r²SCAN+rVV10 predicts that the (001) surface of Ce4Ni3N7 (Immm) (no spin) has a work function Φ of 2.5 eV.
r²SCAN+rVV10 predicts that a (101)-oriented trinickel boride surface (Pnma, no. 62) (NSP calculation) has a work function Φ of 4.8 eV.
r²SCAN predicts that the (511) surface of Zn12As7Te2 (C2/m) has a work function Φ of 5.4 eV.
r²SCAN predicts that a (041)-oriented La<sub>3</sub>CBi surface (Cmmm, no. 65) has a work function Φ of 2.9 eV.
r²SCAN predicts that the (010) surface of Y2Mn2B7C (Pmc21) has a work function Φ of 4.1 eV.
r²SCAN gives a (0001)-oriented Pt<sub>2</sub>Cr<sub>3</sub>N<sub>2</sub> surface (P-3m1, no. 164) a work function Φ of 4.9 eV.
r²SCAN+rVV10 gives a (42-1)-oriented Sn<sub>2</sub>Ru<sub>10</sub>Ti<sub>5</sub>Si<sub>3</sub> surface (C2/m, no. 12) a work function Φ of 4.5 eV.
r²SCAN predicts that a (001)-oriented ZnAu<sub>6</sub>Ag<sub>3</sub> surface (P2<sub>1</sub>/m, no. 11) has a work function Φ of 4.7 eV.
r²SCAN gives a (100)-oriented Al<sub>6</sub>Co surface (Cmcm, no. 63) (NSP calculation) a work function Φ of 4.2 eV.
r²SCAN gives a (100)-oriented FeNbSi<sub>2</sub> surface (Pbam, no. 55) a work function Φ of 4.1 eV.
r²SCAN gives a (0001)-oriented InZr<sub>4</sub>C<sub>2</sub> surface (P6<sub>3</sub>/mmc, no. 194) a work function Φ of 4.5 eV.
r²SCAN predicts that a (041)-oriented tungsten disilicide surface (C2/m, no. 12) has a work function Φ of 4.8 eV. As measured, WSi2 (I4/mmm) has a work function of 4.62 eV.
r²SCAN predicts that the (0001) surface of Nd3Y2Ge3 (P63/mcm) has a work function Φ of 2.4 eV.
r²SCAN gives a (0001)-oriented Rh<sub>2</sub>Cr surface (P6<sub>3</sub>/mmc, no. 194) a work function Φ of 4.6 eV.
r²SCAN gives a (110)-oriented CuSiP<sub>2</sub> surface (I-42d, no. 122) a work function Φ of 5.3 eV.
r²SCAN predicts that the (102) surface of La3GeC (Pnma) has a work function Φ of 2.9 eV.
r²SCAN predicts that a (10-11)-oriented HfScN<sub>2</sub> surface (P6<sub>3</sub>/mmc, no. 194) has a work function Φ of 3.2 eV.
r²SCAN predicts that the (001) surface of Y4Hf5N10 (C2/m) has a work function Φ of 2.7 eV.
r²SCAN gives the (013) surface of PtGa (Pnma) a work function Φ of 4.5 eV.
r²SCAN predicts that a (311)-oriented Co<sub>5</sub>Mg<sub>2</sub>SiB<sub>2</sub> surface (P4/mbm, no. 127) (NSP calculation) has a work function Φ of 4.4 eV.
r²SCAN gives a (131)-oriented Mo<sub>4</sub>VTa surface (Cmmm, no. 65) a work function Φ of 4.6 eV.
r²SCAN predicts that the (201) surface of La2Pt (Pnma) has a work function Φ of 2.5 eV.
r²SCAN+rVV10 predicts that the (0001) surface of Y5Zr2N6F2 (R-3m) has a work function Φ of 2.7 eV.
r²SCAN+rVV10 predicts that the (001) surface of Sr5Ir4As4Cl2F4 (I4/mmm) has a work function Φ of 3.7 eV.
r²SCAN gives a (010)-oriented Bi<sub>6</sub>Rh<sub>2</sub>Ni surface (Pnnm, no. 58) (NSP calculation) a work function Φ of 4.3 eV.
r²SCAN gives a (11-21)-oriented V<sub>5</sub>Ge<sub>3</sub> surface (P6<sub>3</sub>/mcm, no. 193) a work function Φ of 4.2 eV.
r²SCAN predicts that the (010) surface of La2Ni2Cu (Cmcm) (no spin) has a work function Φ of 2.4 eV.
r²SCAN gives a (110)-oriented GaLa<sub>2</sub>Ca surface (P4/mmm, no. 123) a work function Φ of 2.5 eV.
PBEsol predicts that the (221) surface of TaNi2Ru (P4/mmm) (no spin) has a work function Φ of 4.7 eV.
r²SCAN gives a (01-12)-oriented Sn<sub>2</sub>ZnNi<sub>2</sub> surface (P-3m1, no. 164) (NSP calculation) a work function Φ of 4.6 eV.
r²SCAN+rVV10 predicts that a (110)-oriented PtPdSb<sub>2</sub>Se<sub>2</sub> surface (Pca2<sub>1</sub>, no. 29) has a work function Φ of 5.0 eV.
r²SCAN+rVV10 predicts that a (20-21)-oriented SnRh<sub>3</sub>Li<sub>2</sub> surface (P-3m1, no. 164) has a work function Φ of 4.0 eV.